Computed values

Task: estimate the DFT-r2SCAN result for ZnIn2Se3S (P1, triclinic) (remark: signs depend on the cell's orientation).
Answer: second-harmonic coefficient (d14) 33.3 pm/V, second-harmonic coefficient (d13) -2.59 pm/V, second-harmonic coefficient (d32) -2.59 pm/V, second-harmonic coefficient (d12) 2.23 pm/V, second-harmonic coefficient (d23) 1.51 pm/V and second-harmonic coefficient (d31) -1.50 pm/V

Q: What does DFT-r2SCAN give for the titanium ruthenium telluride TiRuTe (F-43m, cubic) (remark: signs depend on the cell's orientation)?
A: The second-harmonic coefficient (d14) is -32.1 pm/V.

Task: estimate the DFT-r2SCAN result for the rubidium sodium aluminum fluoride Rb2NaAl6F21 (C2, monoclinic) (remark: signs depend on the cell's orientation).
Answer: second-harmonic coefficient (d22) 0.05 pm/V, second-harmonic coefficient (d14) -0.02 pm/V, second-harmonic coefficient (d23) -0.02 pm/V and second-harmonic coefficient (d16) 0.02 pm/V

Q: What does DFT-r2SCAN give for AgAlGeS4 (I-4, tetragonal) (remark: signs depend on the cell's orientation)?
A: The second-harmonic coefficient (d14) is -15.3 pm/V and the second-harmonic coefficient (d31) is 2.10 pm/V.

Q: What does DFT-r2SCAN give for the Ba-Sr-Au-Bi compound BaSrAuBi (F-43m, cubic) (remark: signs depend on the cell's orientation)?
A: The second-harmonic coefficient (d14) is -46.8 pm/V.

Q: What does DFT-r2SCAN give for NaGaSiO4 (P63, hexagonal) (remark: signs depend on the cell's orientation)?
A: The second-harmonic coefficient (d33) is 0.27 pm/V and the second-harmonic coefficient (d31) is 0.02 pm/V.

Q: What does DFT-r2SCAN give for CaBi4S7 (Cm) (remark: signs depend on the cell's orientation)?
A: The second-harmonic coefficient (d12) is -38.3 pm/V, the second-harmonic coefficient (d32) is 29.7 pm/V, the second-harmonic coefficient (d13) is -29.0 pm/V, the second-harmonic coefficient (d11) is -26.1 pm/V, the second-harmonic coefficient (d31) is 22.4 pm/V and the second-harmonic coefficient (d33) is 9.64 pm/V.

Task: estimate the DFT-r2SCAN result for the cadmium zinc sulfide Cd4ZnS5 (R3m, rhombohedral) (remark: signs depend on the cell's orientation).
Answer: second-harmonic coefficient (d33) 20.2 pm/V, second-harmonic coefficient (d22) -11.6 pm/V and second-harmonic coefficient (d31) -7.79 pm/V

Q: What does DFT-r2SCAN give for the barium tantalum nitride BaTa2N4 (Cc, monoclinic) (remark: signs depend on the cell's orientation)?
A: The second-harmonic coefficient (d11) is 11.8 pm/V, the second-harmonic coefficient (d32) is 7.65 pm/V, the second-harmonic coefficient (d13) is -6.62 pm/V, the second-harmonic coefficient (d33) is -6.13 pm/V, the second-harmonic coefficient (d12) is -0.45 pm/V and the second-harmonic coefficient (d31) is -0.39 pm/V.

Task: estimate the DFT-r2SCAN result for Y2GeWO8 (I-4) (remark: signs depend on the cell's orientation).
Answer: second-harmonic coefficient (d14) 2.61 pm/V and second-harmonic coefficient (d31) 0.82 pm/V

Q: What does DFT-r2SCAN give for AgInGeSe4 (I-4, tetragonal) (remark: signs depend on the cell's orientation)?
A: The second-harmonic coefficient (d14) is -42.4 pm/V and the second-harmonic coefficient (d31) is 21.2 pm/V.

Q: What does DFT-r2SCAN give for the barium strontium titanium oxide BaSr3Ti4O12 (I4mm, tetragonal) (remark: signs depend on the cell's orientation)?
A: The second-harmonic coefficient (d33) is 13.3 pm/V and the second-harmonic coefficient (d31) is 6.52 pm/V.